Computed values

- W2MoNbSe8 (P3m1, no. 156), external pressure of 4 GPa: LDA density of states within about 0.4 eV of the Fermi energy 0.219 states/eV per atom
- TaW3Si8 (C2/m, no. 12): PBE density of states within about 0.4 eV of the Fermi energy 0.211 states/eV per atom